Calculated properties

We ran HISS on nitrogen substituting for oxygen near the interface of amorphous Al2O3 on amorphous InGa3Zn2O8 (at a depth of 5.2 Å in amorphous Al2O3 from interface 1, 4-fold coordinated by Al) (remark: one site in one model; the same calculation in HSE06 missed its lab check) and found that its (0/-1) charge transition level above the a-InGa3Zn2O8 VBM is 2.89 eV. When N on O's site near the interface of amorphous HfO2 on amorphous InGa3Zn2O8 (0.1 Å into the amorphous InGa3Zn2O8 from interface 1, at a site bonded to 2 Hf + 1 In) is calculated with HSE06 (remark: one site in one model; one charge is only metastable; the glass itself may hold the carrier; includes a wider rearrangement of the stack; not converged with the cell's size; its depth differs with its charge; this method missed its lab check), the (+2/+1) charge transition level above the a-InGa3Zn2O8 VBM is 3.35 eV, the CTL (+2/+1) depth below the a-InGa3Zn2O8 CBM is -0.49 eV, the (+2/+1) charge transition level above the a-HfO2 VBM is 2.79 eV, the CTL (+2/+1) depth below the a-HfO2 CBM is 2.76 eV, the (+1/0) charge transition level above the a-InGa3Zn2O8 VBM is 3.28 eV and the CTL (+1/0) depth below the a-InGa3Zn2O8 CBM is -0.42 eV.